Calculated properties

When interstitial molecular N$_{2}$ in amorphous gallium zinc oxide (Ga:Zn = 5:1) (site adjoining a void, optimized at q = 0 to molecular N$_{2}$, one N with no M–N bond, the other with a 2.44 Å bond to Zn, ε$_{F}$ at the CBM, chemical potential from N$_{2}$ gas) is calculated with HSE06 (relaxed in HSE06) (remark: a learned potential made the glass; not checked against measurements; without dispersion; one site in one model), the energy required to form the defect in charge state 0 is 2.05 eV. We ran HSE06 on r2SCAN geometries on a Ga atom (bonded to 4 O; 3.45 Å from the defect) at an O vacancy (charge +2; the missing O was bonded to 2 In and 1 Ga; nearest metals In at 2.3 Å, In at 2.4 Å, Ga at 2.6 Å, Zn at 3.4 Å and Ga at 3.5 Å) in amorphous oxide with a metal composition of In:Ga:Zn = 3:1:2 (remark: such values missed their lab check; a learned potential made the glass) and found that its ⁷¹Ga NMR quadrupolar coupling parameter C_Q is -19.1 MHz. We ran B3LYP-D4/C-PCM on the second intermediate in the aqueous cleavage of the Ge-O bond of Ge(OH)3-OSiH3 (a cluster model of SiGe's oxide) by two HF (3 further explicit waters, etchant at 1 mol/L, its parts already together, associative path; at this point: adduct) and found that its germanium–oxygen separation along the bond to the leaving group is 1.782 Å, its d(Ge–F) of the new bond is 1.850 Å and its angle between the newly bound group and the leaving group at the reaction center is 93 °. We ran transition-state theory on r2SCAN+rVV10 on the reaction F* + BuSH → SBu* + HF (BuSH = butanethiol) on amorphous HfO$_{2}$ with 6.7 × 10¹⁴ F atoms/cm² (surface cell area 1.19 nm², p = 10 Pa) (remark: this method missed its lab check on sticking probabilities; one patch of a glass that a learned potential made; the slab has a lower form) and found that its log10 of the reaction probability per surface collision at 250 °C is -8.6.